First-principles data

compound & space group & system & functional & formation energy [eV] \\
\hline
Cd3ZnSn2O8 & Pm & neutral tin vacancy (site 2 of 2), 28 atoms per supercell, pure elements as reference & PBEsol & 10.9 \\